AuAg3 [No. 139], (001) plane strained biaxially by -3% by r2SCAN => strain normal to the (001) plane 4.418 %
ordered Cs0.25Rb0.25K0.5CdAs [No. 12] by HSE06 => hole mass (harmonic mean over directions) 0.082 m_e, energy of mixing from RbKCd2As2 and CsKCd2As2 in the P-3m1 structure 2.418 meV/atom
Pt3Au6ZnHg2 [No. 35], (100) plane strained biaxially by +1% by r2SCAN => lattice constant a 4.037 Å, lattice constant b 12.52 Å, lattice constant c 8.217 Å, density 17.87 g/cm³, mean distance to the nearest neighbour 2.775 Å, shortest distance from Hg to its first shell of neighbours 2.833 Å
Ba2SrZn [P4/mmm] by PBEsol => bulk modulus 15 GPa
Si2Ge3C [Cm] by GAM => volume 18 Å³ per atom
rock-salt tantalum(IV) carbide [No. 225] by r2SCAN => lattice constant a 4.462 Å, density 14.43 g/cm³, mean distance to the nearest neighbour 2.231 Å, shortest distance from C to its first shell of neighbours 2.231 Å, longest distance from C to its first shell of neighbours 2.231 Å [measured: a = 4.454 Å (cubic), density 14.53 g/cm³ (NaCl type, theoretical density)]
Ta6O [No. 12], (001) plane strained biaxially by +2.4% by rVV10 => density of states within about 0.2 eV of the Fermi level 0.518 states/eV per atom
magnesium fluorotitanate [No. 12] by rev-vdW-DF2 => energy of formation -3.5 eV per atom
Mg3HfTi2Ir3Ga3 [No. 44] by MACE-MPA-0+D3(BJ) (machine-learned potential) => energy of formation -0.6 eV per atom
TiW2C2 [No. 71] by PBEsol => bulk modulus 271 GPa
PdNiO2 [No. 166], (0001) plane strained biaxially by -0.5% by PBEsol+DMFT => largest lasting moment of a d shell in the paramagnet 1.034 μB, largest instantaneous moment of a d shell 1.518 μB, mass enhancement of the quasiparticles 2.966
La2PtSi3 [No. 44] by HSE06 => volume 22 Å³ per atom
LaPdInGa2 [No. 22] by HISS => volume 21 Å³ per atom
Cd5MgS4Te2 [No. 156] by PBEsol => shear modulus (Hill average) 14.90 GPa, Young's modulus (Hill average) 40.75 GPa, elastic constant C11 72.11 GPa, elastic constant C12 42.89 GPa, elastic constant C13 37.80 GPa, elastic constant C33 79.28 GPa
CuIn4AlS8 [No. 111] by PBEsol => lowest optical phonon at the zone centre (negative if imaginary) 49.55 cm⁻¹
AuCu4Ag [No. 216] by PET-OMat-S (machine-learned potential) => lowest optical phonon at the zone centre (negative if imaginary) 51.56 cm⁻¹